DFT results

Cd1 Hg2 Te6 Zn3 in Cm, neutral Zn monovacancy (VZn) (site 2 of 3), 36-atom cell, from the pure elements by r²SCAN+D3(BJ)-ATM+SOC (remark: doubtful: it includes the strain energy of another functional's geometry) → E_f 2.18 eV
Zr4O in Pm-3m, neutral O vacancy, 40-atom cell, O-rich by GGA-PBEsol → E_f 6.30 eV
Ge2 In1 Sr5 in Fmmm, neutral Sr monovacancy (VSr) (14-fold site), 32-atom cell, from the pure elements by HSE (remark: doubtful: it includes the strain energy of another functional's geometry) → E_f 1.66 eV
Fe4TiSi3 in P4/mmm, neutral Si vacancy (site 3 of 3), 32-atom cell, from the pure elements by r²SCAN → E_f 3.04 eV
Sc3 Si5 in P1, neutral Sc monovacancy (VSc) (8-fold site), 32-atom cell, Si-rich by HSE (remark: doubtful: it includes the strain energy of another functional's geometry) → E_f 2.10 eV
C3 N6 Sc2 in C2/m, neutral N monovacancy (VN) (site 1 of 3), 33-atom cell, from the pure elements by r²SCAN → E_f 2.78 eV
La1 Ni2 Pt1 in C2/m, neutral La monovacancy (VLa) (16-fold site), 36-atom cell, from the pure elements by MACE-MPA-0 (machine-learned potential) → E_f 1.94 eV
ordered YTa0.5Nb0.5Si in P-4m2, neutral Ta self-interstitial (Ta_i), 24-atom cell, from the pure elements by r²SCAN+D3(BJ)+SOC (remark: doubtful: it includes the strain energy of another functional's geometry) → E_f 4.43 eV
Ge2 Ta3 in P4/mbm, neutral Ge monovacancy (VGe), 30-atom cell, Ge-rich by r²SCAN → E_f 1.28 eV
Al1 C1 Ta2 in R3m, neutral Ta self-interstitial (Ta_i), 28-atom cell, from the pure elements by r²SCAN+SOC (remark: doubtful: it includes the strain energy of another functional's geometry) → E_f 2.94 eV
ordered In0.5Ga0.5P0.5Sb0.5 in I212121, neutral Ga on the In site (GaIn), 32-atom cell, from the pure elements by HSE (remark: doubtful: it includes the strain energy of another functional's geometry) → E_f -0.18 eV
Al3 Ca2 Pd1 in R-3m, neutral Al monovacancy (VAl), 24-atom cell, from the pure elements by MACE-MPA-0 (machine-learned potential) → E_f 1.44 eV